Computed values

ZrHf2C3 in I4/mmm by optB88-vdW => density of states within about 0.2 eV of the Fermi level 0.132 states/eV per atom
TaTiSiGe in Pmmm, (010)-plane biaxial strain: -3%, cell clamped out of plane by WC => density of states within about 0.2 eV of the Fermi level 0.427 states/eV per atom, energy relative to the unstrained cell 43.12 meV/atom, mean in-plane stress, positive in tension -16.00 GPa
delafossite AlAuO2 in R-3m, pressure: 1.5 GPa by DFT-PBE (remark: doubtful) => density of states within about 0.2 eV of the Fermi level 0.053 states/eV per atom
FeMnSSe, isolated sheet, uniaxially strained in-plane by -2.4%, normal to a shortest lattice vector by DFT-PBEsol (remark: doubtful) => density of states within about 0.2 eV of the Fermi level 0.546 states/eV per atom, spin polarisation near the Fermi level -24.49 %, largest spin moment on one atom 2.137 μB, energy relative to the unstrained cell 1.634 meV/atom, uniaxial stress, positive in tension -0.747 N/m